Calculated properties

| Crystal | Symmetry | Case | Functional | Result |
|---|---|---|---|---|
| trigonal BaSi2 | P-3m1 | -1.6% uniaxial strain along [11-20] | SevenNet-l3i5 (machine-learned potential) | E(ε) − E(0) 0.869 meV atom⁻¹; uniaxial normal stress (compression negative) -0.683 GPa |
| YSc2InC | P4/mmm | - | LDA | density of states within about 0.2 eV of the Fermi energy 0.236 states/eV per atom |
| monoclinic Ni7ScZr | Cm | - | GGA-PBEsol | formation energy from the elements -0.43 eV atom⁻¹ |
| LaYScAlO6 | R3 | -0.8% biaxial strain in the (0001) plane | HSE | calculated lowest direct bandgap 6.461 eV |